Compound & Space group & Method & Remark & Mixing energy relative to Ti$_{3}$MoC$_{3}$N and Ti$_{3}$VC$_{3}$N in the R3m structure [meV atom⁻¹] \\
\hline
monoclinic Ti$_{6}$VMoC$_{6}$N$_{2}$ & Pm, no. 6 & HSE06 hybrid DFT & doubtful: it includes the strain energy of another functional's geometry & 0.321 \\